{"formula": "amorphous SiO2 with one OH group to six Si (modelled as Si36O75H6)", "case": "reaction Si-OH + HBr → Si-Br + H2O of one molecule with one Si-OH bond, at one 1.62 Å bond picked for a low product, with the attacked Si bonded to 4 O, and the leaving O to 1 H and 1 Si at an angle of 118° to the bond, in the product", "xc": "r²SCAN+rVV10", "remark": "the glass is a bond-switching model", "partial charge of the attacked silicon from Bader analysis [e]": 3.13, "Bader charge of the molecule-derived Br [e]": -0.69}
{"formula": "c-Si", "case": "(N_Si–S_Si) defect complex, in its lowest form at each charge", "xc": "DD-r²SCAN", "defect relaxation volume in charge state +1 at EF = E_VBM [Å^3]": -20.8, "trace of the relaxation volume tensor for q = +1, EF at the CBM [Å^3]": -23.5, "biaxial strain coefficient of the formation energy ((001) plane, tensile strain positive) in charge state +1, Fermi energy at the valence-band maximum [meV/%]": 163, "minimum ∂E_form/∂ε over orientations, uniaxial tension along [110] with lateral relaxation, charge state +1, Fermi level at Ev [meV/%]": -15, "strain coefficient of the formation energy (tension positive) for uniaxial loading along [110] with free lateral relaxation, most positive over orientations, charge +1, Fermi level at EV [meV/%]": 167}
{"formula": "a-In-Zn-O (cation ratio In:Zn = 1:2)", "case": "O atom (bonded to 1 In and 3 Zn; 2.74 Å from the defect) at an O vacancy with one H 4.2 Å away (charge -1; as H on metal; the missing O was bonded to 2 In and 2 Zn; the metals nearest to the vacant site are In at 1.6 Å, Zn at 2.0 Å, Zn at 2.5 Å, In at 3.1 Å and Zn at 3.3 Å)", "xc": "HSE06 on r²SCAN geometries", "remark": "such values missed their lab check; a learned potential made the glass; it may ionize in a larger cell; metals trap two of the electrons, and in HSE06 such forms are almost never as stable as charge +1", "¹⁷O quadrupole coupling C_Q (eQV_zz/h) [MHz]": -1.97}
{"formula": "a-Ga-Zn-O (cation ratio Ga:Zn = 5:1)", "case": "O atom (bonded to 2 Ga and 1 Zn; 3.04 Å from the defect) (the lower in coupling of 2 such) at an O vacancy with one H 2.9 Å away (charge -1; as H on metal; the missing O was bonded to 3 Ga; the metals nearest to the vacant site are Ga at 1.5 Å, Ga at 1.6 Å, Ga at 2.1 Å, Ga at 3.1 Å and Ga at 3.5 Å)", "xc": "r2SCAN", "remark": "such values missed their lab check; a learned potential made the glass; metals trap two of the electrons", "¹⁷O quadrupole coupling C_Q (eQV_zz/h) [MHz]": 5.54, "EFG asymmetry parameter η": 0.57}
{"formula": "bare m-HfO₂(1̄11)", "case": "reaction WF5* → WF4* + F* (further dissociation; following WF6 → WF5* + F*; the grafted W is bonded to two O of the surface), 1.31 nm² cell", "xc": "r²SCAN+rVV10", "remark": "not checked against measurements; the saddle may be that of another motion", "activation energy Ea [eV]": 0.36, "reverse activation barrier Ea(rev) [eV]": 1.06, "max(Ej − Ei) over all states i and later states j of the reaction path [eV]": 0.36}
{"formula": "the aqueous conversion of [Y(NH2O)(H2O)6]²⁺ (distorted dodecahedral, singlet, ligand bound by 1 O on N and 1 amine N) to [Y(NH2OH)(OH)(H2O)5]²⁺ (capped octahedral, singlet, ligand bound by 1 O on N, protonated at amine N)", "case": "balanced by liquid water; ligand, in any protonation state: hydroxylamine", "xc": "ωB97M-V/SMD//B3LYP-D4 with no outer waters", "remark": "not checked against measurements", "ΔG°(25 °C) [kJ mol⁻¹]": 6.3}
{"formula": "diamond (C)", "case": "(Ge_C–Mg_C) defect complex, in its lowest form at each charge", "xc": "r2SCAN", "ε(0/−1) − Ev [eV]": 3.86, "d(ET − EV)/dp, 0/-1 level [meV/GPa]": 10, "d(EC − ET)/dp, 0/-1 level [meV/GPa]": -5}
{"formula": "aqueous cleavage of the Si-Ge bond of SiH2-Ge on an edge of a ten-atom cage cut from silicon and capped with H, as on a (100) face, with Si elsewhere (a cluster model of SiGe) by HF", "case": "3 further explicit waters, etchant at 1 mol/L, associative path", "xc": "LC-ωPBE-D3(BJ)/SMD//B3LYP-D4", "remark": "this method missed its lab check; rough, as its top isn't a saddle; ωB97M-V's barriers for Ge and SiGe are far above those from measured etch rates", "Δ‡G at 25 °C (greatest increase from the reactants or any preceding local minimum) [kJ mol⁻¹]": 121.9, "log10 of the per-bond transition state theory rate in s⁻¹ at 25 °C in 1 M etchant": -8.6}
{"formula": "glassy In₂O₃", "case": "In atom (bonded to 5 O; 2.90 Å from the defect) at interstitial H (charge -1; as H on metal; nearest metals In at 1.9 Å, In at 2.0 Å, In at 2.9 Å, In at 3.3 Å and In at 3.4 Å)", "xc": "LAK on r²SCAN geometries", "remark": "such values missed their lab check, which had only other elements; a learned potential made the glass; the structure isn't a minimum in HSE06; usually not the lowest form at this charge", "¹¹⁵In quadrupolar coupling constant C_Q [MHz]": 263}
{"formula": "ZB InP", "case": "point defect Mn_In, charge -1, spin 5/2, about Td symmetry, nucleus: In with 4 P at 2.55 to 2.56 Å, 7.22 Å from the atom with the most spin, mean of 12 alike", "xc": "r²SCAN on HSE06 geometries", "Voronoi spin population of the atom [electrons]": 0.000}
{"formula": "C₂H₅ on Rh(111) in the presence of preadsorbed EtCp (1.9 ligands/nm²)", "case": "1.57 nm² cell", "xc": "rev-vdW-DF2", "smallest bond length between C of the adsorbate and Rh of the surface [Å]": 2.09, "maximum C-H bond length within the adsorbate [Å]": 1.11, "d(C–C) in the adsorbate [Å]": 1.52}
{"formula": "reaction Ni(iPr-amd)2* → Ni(CH3CH(CH3)NC(CH3)NC(CH3)CH3)(iPr-amd)* + H* on Al/Ni-terminated NiAl(110) precovered with 0.6 iPr-amd per nm²", "case": "1.64 nm² cell, iPr-amd: N,N'-diisopropylacetamidinate", "xc": "RPBE//rev-vdW-DF2", "remark": "any barrier to entering the layer is left out", "TS energy vs. gas-phase reactant [eV]": 3.59}
{"formula": "Ru-decorated Σ5 (310)[001] symmetric tilt grain boundary in bcc W", "case": "1.26 solute atoms per nm²", "xc": "RPBE", "remark": "the same calculation in r2SCAN missed its lab check", "most negative segregation energy among the sites, from the most stable site in bulk W (negative = attractive) [eV]": -0.96}
{"formula": "(101) surface of α-cristobalite SiO₂ with a single-silanol density of 4.9 nm⁻²", "case": "N atom (in CH6AlN2; bonded to 2 H and N, and to Si of the surface) of the adsorbed product of the step O-AlMe2* + N2H4 → O-AlMe(NHNH2)* + CH4 (earlier: AlMe3 monomer binds at O-H and loses Me as CH4), coverage 0.61 per nm²", "xc": "PBEsol ΔSCF on r²SCAN+rVV10 geometries", "remark": "its lab check passed, but had no case like this; the product may have lower forms", "N 1s binding energy (referenced to the vacuum level of the adsorbate-free surface, calibrated to one measured line) [eV]": 407.14}
{"formula": "bare Ir(111)", "case": "surface Ir atom (bonded to H and 9 Ir; level with the adsorbate-free surface's top heavy atom; one of 4 alike) beside the adsorbed product of the step SiH3* → SiH2* + H* (earlier: SiH4 dissociates at its bond to H), coverage 0.98 per nm²", "xc": "r²SCAN ΔSCF on r²SCAN+rVV10 geometries", "remark": "its lab check passed, but had no case like this; one H had left the Si atom beforehand, which the equation doesn't show; the product may have lower forms", "Ir 4f7/2 BE (vs. EF, one-point calibration to experiment) [eV]": 60.35, "Ir 4f7/2 core-level shift with respect to the substrate line [eV]": -0.46, "Ir 4f7/2 XPS shift due to initial-state effects, measured from the substrate's own peak [eV]": -0.46, "final-state term of ΔEB(Ir 4f7/2) relative to the substrate peak [eV]": 0.00}
{"formula": "the reaction CCHCHCHC* → CHCHC* + CHC* on Al-terminated D023-ZrAl3(110)", "xc": "r²SCAN+rVV10//rev-vdW-DF2", "remark": "the same calculation in rev-vdW-DF2 missed its lab check", "activation barrier relative to the adsorbed reactant [eV]": 1.34}
{"formula": "monoclinic ZrO₂", "case": "point defect Cu_Zr, net spin 3 μB at charge +2 and 2 μB at charge +1", "xc": "DD-r²SCAN + one-dimensional multiphonon theory with HSE06 coupling", "remark": "the same atoms are lower as another defect; the spin is unsure; the host also self-traps holes; from an extrapolated curve; such values missed their lab check badly, and real capture can be far faster", "direct non-radiative multiphonon capture cross-section for holes at room temperature, defect initially in charge state +1 [cm²]": 9.8e-17}
{"formula": "gas-phase reaction Ga(CH₃)(NH₂)₂ + NH₃ → Ga(NH₂)₃ + CH₄", "xc": "PBE0-D3(BJ)//ωB97X-D3(BJ)", "enthalpy of reaction at 298 K [kJ mol⁻¹]": -36.4}
{"formula": "bare β-Ga₂O₃ (010) surface", "case": "Cl atom (bonded to O of the surface) of reacted Cl2 (split into Cl (on O) and Cl (on Ga)), coverage 0.73 per nm²", "xc": "r²SCAN ΔSCF on r²SCAN+rVV10 geometries", "remark": "not checked against measurements; the surface is metastable, as it has a lower form; other products may be lower; less sure, as electrons probably drifted into a level that the hole pulls down", "Cl 2p3/2 binding energy shift relative to Cl bonded to Cl in gas-phase Cl₂ [eV]": -0.64, "final-state part of ΔBE(Cl 2p3/2) vs. Cl bonded to Cl in Cl₂(g) [eV]": -2.18}
{"formula": "In-Ga-Zn oxide (amorphous, 1:3:6 metal atomic ratio)", "case": "Zn atom (bonded to 4 O; 3.76 Å from the defect) at two interstitial H from a split H2 (charge 0; as one H on metal and a hydroxyl; the metals nearest to either H are Zn at 1.7 Å, Zn at 1.8 Å, Ga at 2.3 Å, Zn at 2.5 Å and In at 2.7 Å)", "xc": "HSE06 on r²SCAN geometries", "remark": "such values missed their lab check; a learned potential made the glass", "C_Q (e²qQ/h) of ⁶⁷Zn [MHz]": -18.9}
{"formula": "amorphous Al₂O₃ film on amorphous InGa₃Zn₂O₈", "case": "O atom (bonded to 1 Al at 1.77 Å, 1 Zn at 1.94 Å and 1 In at 2.14 Å; 2.5 Å from the defect's centre; 1.8 Å into the amorphous InGa3Zn2O8 from the interface) at N on O's site with added H (charge 0; 1.0 Å into the amorphous InGa3Zn2O8 from the interface) in a stack", "xc": "r²SCAN ΔSCF on HSE06 geometries", "remark": "atoms' shifts narrowly missed their lab check; one small model of the interface", "ΔEB(O 1s) relative to the same atom in the defect-free system [eV]": 0.01}
{"formula": "orthorhombic antipolar ZrO₂ (space group No. 61, Pbca) containing uncompensated oxygen vacancies on 1.56% of the O sublattice", "case": "clamped to the polar phase's (111) plane at 0% biaxial strain, in its own lowest orientation, Zr32O63 cell", "xc": "PBEsol", "remark": "not checked against measurements", "shortest pseudocubic lattice parameter [Å]": 5.033, "intermediate edge length of the pseudocubic cell [Å]": 5.062, "longest edge of the pseudocubic cell [Å]": 5.251}
{"formula": "reaction Si2Cl6* → 2 SiCl3* on Si-terminated IrSi(011) (axes b < a < c) precovered with 7.6 Si per nm²", "case": "1.57 nm² cell", "xc": "harmonic transition-state theory on optB88-vdW//rev-vdW-DF2", "remark": "the same calculation in rev-vdW-DF2 missed its lab check on clean surfaces' barriers; only an estimate, as no saddle converged; may be too fast, as any rise to the separated fragments isn't counted", "log₁₀ of the forward rate constant kf (s⁻¹) at 200 °C": 3.3, "log₁₀ of the forward rate constant kf (s⁻¹) at 300 °C": 5.0, "log₁₀ of the forward rate constant kf (s⁻¹) at 400 °C": 6.2, "log10 of the reaction probability per gas-surface collision at 300 °C": -6.1}
{"formula": "wurtzite GaN", "sg": "P63mc", "case": "Os on Ga's site, charge +3, spin 1, about C3v symmetry, nucleus: N with 1 Os at 1.88 Å and 3 Ga at 2.08 Å, 1.88 Å from the atom with the most spin", "xc": "HSE06", "¹⁴N Fermi contact hyperfine constant [MHz]": 1.14, "¹⁴N anisotropic hyperfine constant b (A∥ = a + 2b) [MHz]": -2.68, "e²Qq/h (¹⁴N) [MHz]": 1.31, "EFG asymmetry parameter η": 0.00, "Voronoi spin population of the atom [electrons]": 0.167, "s contribution to the site's PAW-sphere spin magnetisation [electrons]": 0.003}